Calculated properties

Hf–Al–O–N glass (26.4 at.% Hf, 14.2 at.% Al, 29.7 at.% O and 29.7 at.% N) by r2SCAN+rVV10 (remark: a learned potential made the glass) => clamped-ion relative permittivity 5.33, ε_static 20.7
amorphous As31Ge22Te47 by r2SCAN+rVV10 (remark: a learned potential made the glass) => clamped-ion relative permittivity 15.2, ε_static 24.8
amorphous In80Al11Sn9 oxide by r2SCAN+rVV10 (remark: a learned potential made the glass) => clamped-ion relative permittivity 4.28, ε_static 15.0
amorphous Si22In17Te61 by r2SCAN+rVV10 (remark: a learned potential made the glass) => clamped-ion relative permittivity 9.76, ε_static 15.4
amorphous Al40Zn34In26 oxide by r2SCAN+rVV10 (remark: a learned potential made the glass) => clamped-ion relative permittivity 3.61, ε_static 12.0
amorphous Ti61Ta28Nb6Ba5 oxide by r2SCAN+rVV10 (remark: a learned potential made the glass) => clamped-ion relative permittivity 4.90, ε_static 24.7
Zr–Hf–La–O glass (18 at.% Zr, 8.7 at.% Hf, 8 at.% La and 65.3 at.% O) by r2SCAN+rVV10 (remark: a learned potential made the glass) => clamped-ion relative permittivity 4.47, ε_static 23.5
Zr–Pb–O glass (25.9 at.% Zr, 11.1 at.% Pb and 63 at.% O) by r2SCAN+rVV10 (remark: a learned potential made the glass) => clamped-ion relative permittivity 4.76, ε_static 24.8
amorphous Si95B5 oxynitride with 59% N by r2SCAN+rVV10 (remark: a learned potential made the glass) => clamped-ion relative permittivity 3.37, ε_static 7.19
Ti–Ta–Pb–O glass (21.7 at.% Ti, 9.1 at.% Ta, 1.6 at.% Pb and 67.6 at.% O) by r2SCAN+rVV10 (remark: a learned potential made the glass) => clamped-ion relative permittivity 5.22, ε_static 31.0
Si–B–Al–O glass (18.2 at.% Si, 9.5 at.% B, 8.7 at.% Al and 63.6 at.% O) by r2SCAN+rVV10 (remark: a learned potential made the glass) => clamped-ion relative permittivity 2.24, ε_static 4.43
GeSbSe glass (atomic ratio Ge:Sb:Se = 37:19:44) by r2SCAN+rVV10 (remark: a learned potential made the glass) => clamped-ion relative permittivity 13.2, ε_static 28.4
Si–Na–O glass (30.4 at.% Si, 5.8 at.% Na and 63.8 at.% O) by r2SCAN+rVV10 (remark: a learned potential made the glass) => clamped-ion relative permittivity 2.16, ε_static 4.62
Ta–Ti–Bi–O glass (15.7 at.% Ta, 11 at.% Ti, 4.7 at.% Bi and 68.5 at.% O) by r2SCAN+rVV10 (remark: a learned potential made the glass) => clamped-ion relative permittivity 4.79, ε_static 25.7
La–Al–Zr–O glass (29.2 at.% La, 7.9 at.% Al, 2.4 at.% Zr and 60.5 at.% O) by r2SCAN+rVV10 (remark: a learned potential made the glass) => clamped-ion relative permittivity 4.07, ε_static 24.6
Si–La–O–N glass (22.9 at.% Si, 14.6 at.% La, 51.8 at.% O and 10.6 at.% N) by r2SCAN+rVV10 (remark: a learned potential made the glass) => clamped-ion relative permittivity 3.38, ε_static 12.6
La–Si–O glass (22.6 at.% La, 14.5 at.% Si and 62.9 at.% O) by r2SCAN+rVV10 (remark: a learned potential made the glass) => clamped-ion relative permittivity 3.52, ε_static 16.9
amorphous Hf60Zr40 oxide by r2SCAN+rVV10 (remark: a learned potential made the glass) => clamped-ion relative permittivity 4.54, ε_static 22.2
amorphous Si44Al33Ca23 oxynitride with 50% N by r2SCAN+rVV10 (remark: a learned potential made the glass) => clamped-ion relative permittivity 3.41, ε_static 9.29
SiCN:H glass (35 at.% Si, 11 at.% C, 33 at.% N and 21 at.% H, 2.658 g/cc) by r2SCAN+rVV10 (remark: a learned potential made the glass) => clamped-ion relative permittivity 4.59, ε_static 8.68
Si–P–O glass (28.8 at.% Si, 3.9 at.% P and 67.3 at.% O) by r2SCAN+rVV10 (remark: a learned potential made the glass) => clamped-ion relative permittivity 2.20, ε_static 4.01
GeAsS glass (atomic ratio Ge:As:S = 37:30:33) by r2SCAN+rVV10 (remark: a learned potential made the glass) => clamped-ion relative permittivity 11.7, ε_static 18.4
GeTeSe glass (atomic ratio Ge:Te:Se = 31:37:32) by r2SCAN+rVV10 (remark: a learned potential made the glass) => clamped-ion relative permittivity 10.5, ε_static 19.2
Ga–In–Zn–O glass (14.6 at.% Ga, 14.1 at.% In, 14.1 at.% Zn and 57.2 at.% O) by r2SCAN+rVV10 (remark: a learned potential made the glass) => clamped-ion relative permittivity 4.06, ε_static 14.4
GeTeSeS glass (atomic ratio Ge:Te:Se:S = 32:50:13:5) by r2SCAN+rVV10 (remark: a learned potential made the glass) => clamped-ion relative permittivity 13.5, ε_static 26.7
In–Zn–O glass (30.5 at.% In, 11.9 at.% Zn and 57.6 at.% O) by r2SCAN+rVV10 (remark: a learned potential made the glass) => clamped-ion relative permittivity 4.56, ε_static 15.9
Si–Ge–Nb–Ga–O glass (18.2 at.% Si, 6.3 at.% Ge, 5 at.% Nb, 3.6 at.% Ga and 66.9 at.% O) by r2SCAN+rVV10 (remark: a learned potential made the glass) => clamped-ion relative permittivity 2.58, ε_static 5.79
Ti–Ta–Nb–Si–O glass (16.5 at.% Ti, 9.4 at.% Ta, 3.4 at.% Nb, 1.9 at.% Si and 68.8 at.% O) by r2SCAN+rVV10 (remark: a learned potential made the glass) => clamped-ion relative permittivity 4.91, ε_static 23.2
amorphous Sn56Si23In21 oxide by r2SCAN+rVV10 (remark: a learned potential made the glass) => clamped-ion relative permittivity 3.77, ε_static 12.4
B–Si–Al–O–N glass (14.6 at.% B, 13.8 at.% Si, 13.3 at.% Al, 36.2 at.% O and 22.2 at.% N) by r2SCAN+rVV10 (remark: a learned potential made the glass) => clamped-ion relative permittivity 2.90, ε_static 6.05
Si–B–O–N glass (20.1 at.% Si, 17.1 at.% B, 56.5 at.% O and 6.3 at.% N) by r2SCAN+rVV10 (remark: a learned potential made the glass) => clamped-ion relative permittivity 2.22, ε_static 3.82
Bi–Ta–O glass (19 at.% Bi, 15 at.% Ta and 66 at.% O) by r2SCAN+rVV10 (remark: a learned potential made the glass) => clamped-ion relative permittivity 4.89, ε_static 29.6